[PBEsol on r2SCAN+rVV10 geometries] a free-standing (211) film of 2 cation layers cut from antipolar orthorhombic (Pbca) HfO2, indexed on a 10.0 × 5.2 × 5.0 Å cell, bare (remark: not checked against measurements; it may have no barrier to the lower form; only metastable): surface energy (mean of both faces) = 1.3 J/m², energy relative to the bulk monoclinic (P21/c) phase = 946.7 meV per cation, magnitude of the difference between its faces' vacuum levels = 0.00 eV
[PBEsol on r2SCAN+rVV10 geometries] a free-standing (101) film of 5 cation layers cut from tetragonal (P42/nmc) ZrO2, indexed on a 3.6 × 3.6 × 5.2 Å cell, with 3 NH3 taken up on each face per 45 Å² cell (remark: not checked against measurements): surface energy (mean of both faces, relative to the crystal and free NH3 at 0 K) = 0.3 J/m²
[LDA on r2SCAN+rVV10 geometries] unsupported (100) thin film of fluorite-structured CeO2 (Fm-3m) with 6 cation layers, 1 HCl adsorbed on each surface per 29 Å² cell (remark: not checked against measurements): surface energy (mean of both faces, relative to the crystal and free HCl at 0 K) = 0.6 J/m², energy relative to the bulk cubic (fluorite, Fm-3m) phase and free HCl at 0 K = 176.4 meV per cation, energy change from the bare film (per HCl taken up, negative if favorable) = -2.457 eV
[LDA on r2SCAN+rVV10 geometries] free-standing α-PbO2-type (Pbcn) GeO2(100) slab with 12 cation layers, pristine surface, indexed using lattice parameters 4.3, 5.3 and 4.8 Å (remark: not checked against measurements): surface energy (mean of both faces) = 1.9 J/m², energy relative to the bulk rutile (P42/mnm) phase = 344.7 meV per cation, energy of the crystal that it was cut from relative to the bulk rutile (P42/mnm) phase = 91.3 meV per cation, magnitude of the difference between its faces' vacuum levels = 0.00 eV
[RPBE on rescaled PBEsol geometries] (375)-oriented NiSi2 surface, fluorite-type, no reconstruction, stepped surface with (111) terraces ending in a full Si-Ni-Si layer, edge termination ranked most stable by PBEsol at the midpoint of the chemical potential range, minimum coordination number 5 (on Si), 1 extra Si atom per period with respect to the crystal and its terraces (remark: not checked against measurements): surface energy (chemical potentials midway between the pure elements' limits) = 1.1 J/m²
[r2SCAN+rVV10 on rescaled PBEsol geometries] (557)-oriented Ni surface (space group Fm-3m, No. 225), stepped surface with (111) terraces, unreconstructed (remark: not checked against measurements): surface energy = 2.6 J/m²; vs experimental value: Ni (Fm-3m): mean surface energy 1.73 J/m²
[PBEsol] (354)-oriented Co surface (space group Fm-3m, No. 225), stepped surface with (111) terraces, unreconstructed (remark: not checked against measurements): surface energy = 2.8 J/m²; vs experimental value: Co (Fm-3m): mean surface energy 2.282 J/m² (high temperature, near melting point)
[r2SCAN on r2SCAN+rVV10 geometries] freestanding rutile-type TiO2 (P42/mnm) nanosheet with (001) faces and a thickness of 10 cation layers, peroxo groups on both faces, from 3 extra O on each per 84 Å², 2×2 cell (remark: not checked against measurements): surface energy (mean of both faces, relative to the crystal and free O2 at 0 K) = 1.7 J/m², energy change from the bare film (per O added as a peroxide, taking up O2, negative if favorable) = 0.387 eV, magnitude of the difference between its faces' vacuum levels = 0.01 eV
[RPBE on rescaled PBEsol geometries] MoSi2, (3 3 -2) surface, C11b structure, unreconstructed, vicinal to (110), third lowest-energy edge termination in PBEsol at midway chemical potentials, whose least coordinated atom is Mo with 5 neighbours, with 1 fewer Si atom per period than the crystal and its terraces would have (remark: not checked against measurements): surface energy (chemical potentials midway between the pure elements' limits) = 2.3 J/m²
[r2SCAN+rVV10] free-standing (112) slab of tetragonal (P42/nmc) Hf0.5Zr0.5O2 with 8 cation layers, indexed with a = 3.6 Å, b = 3.6 Å, c = 5.2 Å, alternating Hf/Zr layers, coverage of 1 HCl per 37 Å² surface cell on each side (remark: not checked against measurements; it may have no barrier to the lower form; only metastable): surface energy (mean of both faces, relative to the crystal and free HCl at 0 K) = 0.8 J/m², energy relative to the bulk monoclinic (P21/c) phase and free HCl at 0 K = 321.8 meV per cation, energy above the lowest structure found for this film = 69 meV per cation